DFT results

- tetragonal Pt2B (No. 123): DFT-PBEsol N(E) within ~0.4 eV of EF 0.284 states/eV per atom, G_VRH 87.16 GPa, E_VRH 237.0 GPa, max. Γ phonon freq. (computed cell) 299.4 1/cm, Poisson's ratio νH in the Hill approximation 0.360
- monoclinic InSc2Mg (No. 12): DFT (r2SCAN) N(E) within ~0.4 eV of EF 0.783 states/eV per atom
- Sc3IrRuTl (I4/mmm): hybrid DFT (HSE06) N(E) within ~0.4 eV of EF 0.237 states/eV per atom, max. Γ phonon freq. (computed cell) 344.6 1/cm, E_mix (ref. Sc3Ru2Tl and Sc3Ir2Tl, both P4/mmm) -28.69 meV per atom
- monoclinic ordered Zr2Se0.5S0.5 (No. 12): DFT-PBEsol N(E) within ~0.4 eV of EF 0.616 states/eV per atom, G_VRH 59.87 GPa, E_VRH 154.3 GPa, max. Γ phonon freq. (computed cell) 298.6 1/cm, E_mix (ref. Zr2S and Zr2Se, both P63/mmc) 11.37 meV per atom, Poisson's ratio νH in the Hill approximation 0.288
- MoSi2-type ZnTi2: hybrid DFT (HSE06) N(E) within ~0.4 eV of EF 0.533 states/eV per atom, max. Γ phonon freq. (computed cell) 308.1 1/cm
- rhombohedral Al3FeZr2 (No. 166): hybrid DFT (HSE06) N(E) within ~0.4 eV of EF 0.556 states/eV per atom, spin polarisation of the electronic states near the Fermi level 2.09 %, largest local magnetic moment (spin contribution) 3.217 Bohr magnetons
- NbMoV2C2 (P4mm): rVV10 N(E) within ~0.4 eV of EF 0.620 states/eV per atom
- trigonal HfTi5N6 (No. 164): DFT (LDA) N(E) within ~0.4 eV of EF 0.399 states/eV per atom
- monoclinic Sc6Se3Te2O (No. 12): DFT (r2SCAN) N(E) within ~0.4 eV of EF 0.531 states/eV per atom, max. Γ phonon freq. (computed cell) 334.4 1/cm, E_mix (ref. Sc2SeTe and Sc2SeO, both R-3m) 86.85 meV per atom
- hexagonal MoTiW2Te8 (No. 187), uniaxially strained by +1.5% along [11-20], zero transverse strain: rVV10 N(E) within ~0.4 eV of EF 0.299 states/eV per atom, strain energy 1.790 meV per atom, axial stress under uniaxial loading (tensile positive) 1.438 GPa
- orthorhombic PtZnYGe2 (No. 22): hybrid DFT (HSE06) N(E) within ~0.4 eV of EF 0.170 states/eV per atom, max. Γ phonon freq. (computed cell) 290.8 1/cm
- Ti2Bi5O12 (C2/m): BEEF-vdW N(E) within ~0.4 eV of EF 0.282 states/eV per atom
- cubic SnAl3Ru4 (No. 229): rMS-RPBEl N(E) within ~0.4 eV of EF 0.683 states/eV per atom
- Sn5Ge4C3 (Cm): DFT (r2SCAN) (remark: doubtful) N(E) within ~0.4 eV of EF 0.265 states/eV per atom
- tetragonal NiCoPd10 (No. 139): DFT (r2SCAN) N(E) within ~0.4 eV of EF 1.128 states/eV per atom, spin polarisation of the electronic states near the Fermi level -45.86 %, largest local magnetic moment (spin contribution) 2.361 Bohr magnetons
- orthorhombic AuAgY2Te (No. 38): DFT-PBEsol N(E) within ~0.4 eV of EF 0.870 states/eV per atom, max. Γ phonon freq. (computed cell) 208.3 1/cm, E_mix (ref. Y2Ag2Te and Y2Au2Te, both P-6m2) -4.762 meV per atom
- triclinic AgSO4 (No. 2), under biaxial strain of -1.5% in the (010) plane: WC N(E) within ~0.4 eV of EF 0.337 states/eV per atom, strain energy 0.999 meV per atom, mean in-plane stress σ∥ (positive = tensile) -0.737 GPa
- monoclinic InHfMg2 (No. 12): hybrid DFT (HSE06) N(E) within ~0.4 eV of EF 0.350 states/eV per atom
- BaCaAg4Sn4 (Cmmm): HSE12s N(E) within ~0.4 eV of EF 0.324 states/eV per atom
- Zr2S (Cmcm): hybrid DFT (HSE06) N(E) within ~0.4 eV of EF 0.347 states/eV per atom
- tetragonal PbCdSe2 (No. 123): PBEsol+SOC N(E) within ~0.4 eV of EF 0.203 states/eV per atom, max. Γ phonon freq. (computed cell) 126.1 1/cm
- orthorhombic CuPd2Fe (No. 69): vdW-DF-cx N(E) within ~0.4 eV of EF 0.610 states/eV per atom, spin polarisation of the electronic states near the Fermi level -57.44 %, largest local magnetic moment (spin contribution) 3.149 Bohr magnetons
- hexagonal PtTiGe (No. 187): SCAN+rVV10 N(E) within ~0.4 eV of EF 0.474 states/eV per atom
- monoclinic In5N2PSb2 (No. 8): DFT-PBEsol N(E) within ~0.4 eV of EF 0.184 states/eV per atom
- Cu4AlGaS6 (Cm), +2.4% biaxial strain in the (001) plane, other dimensions held: DFT (LDA) N(E) within ~0.4 eV of EF 0.545 states/eV per atom
- Ti6Nb3Ni2Pd (Cmmm): DFT (LDA) N(E) within ~0.4 eV of EF 1.116 states/eV per atom
- SrPtAs (Fdd2): mBEEF N(E) within ~0.4 eV of EF 0.412 states/eV per atom
- tetragonal Pb3AlHf8 (No. 89): DFT-PBEsol N(E) within ~0.4 eV of EF 0.587 states/eV per atom, G_VRH 65.65 GPa, E_VRH 163.3 GPa, max. Γ phonon freq. (computed cell) 330.4 1/cm, Poisson's ratio νH in the Hill approximation 0.243, polycrystalline longitudinal sound velocity 3.848 km/s
- tetragonal ZnCuIr2 (No. 99): SOGGA N(E) within ~0.4 eV of EF 0.712 states/eV per atom
- SrAgSi3 (Fmm2): hybrid DFT (HSE06) N(E) within ~0.4 eV of EF 0.202 states/eV per atom
- cubic Ga8PdNi3 (No. 221): SCAN (remark: doubtful) N(E) within ~0.4 eV of EF 0.342 states/eV per atom
- monoclinic BiIn6SbTe4 (No. 12): DFT (r2SCAN) N(E) within ~0.4 eV of EF 0.324 states/eV per atom